DFT results

We ran Boltzmann equation in PET-MAD, on a structure that the potential relaxed and DFT didn't on sulvanite-type copper tantalum selenide in P-43m (temperature: 300) and found that its mean lattice thermal conductivity at 300 K by the Boltzmann equation in a learned potential is 5.77 W/(m K), its lattice thermal conductivity in its best direction at 300 K by the Boltzmann equation in a learned potential is 5.77 W/(m K), its lattice thermal conductivity in its worst direction at 300 K by the Boltzmann equation in a learned potential is 5.77 W/(m K), its ratio of the best direction's lattice thermal conductivity to the worst's at 300 K by the Boltzmann equation in a learned potential is 1.00, its mean lattice thermal conductivity with one isotope of each element at 300 K by the Boltzmann equation in a learned potential is 5.81 W/(m K) and its mean width of the phonons, as a share of their frequency, at 300 K by the Boltzmann equation in a learned potential is 2.61 %.